beta-In2Se3 (R-3m); r²SCAN+rVV10; calculated minimum direct band gap 0.69 eV; vs experiment: smallest direct gap 1.16 eV (β, in the basal plane, 300 K, E perpendicular to c, absorption)